First-principles data

Calculations on gaseous Co(EtCp) (name: (ethylcyclopentadienyl)cobalt) with ωB97M-V//ωB97X-D3(BJ) yield a Co 4s character of the added electron's orbital in the geometry-optimised anion of 72 %, an excess-electron orbital weight outside the occupied free-atom shells (relaxed anion) of 24 % and an RMS orbital radius of the additional electron in the relaxed negative ion of 2.4 Å.
With ωB97M-V//ωB97X-D3(BJ), we obtain for gaseous Co(acac) (name: (acetylacetonato)cobalt) a Co 4s character of the added electron's orbital in the geometry-optimised anion of 69 %, an excess-electron orbital weight outside the occupied free-atom shells (relaxed anion) of 22 % and an RMS orbital radius of the additional electron in the relaxed negative ion of 2.3 Å.